Calculated properties

Compound	Symmetry	Functional	Result
YPdF5	P-1	r²SCAN	principal component of the electric field gradient at the yttrium site 3.30 ×10²¹ V/m²; Y-site field-gradient asymmetry parameter 0.91
Gd$_2$CN$_3$I	Cmmm	HSE	calculated band gap 2.63 eV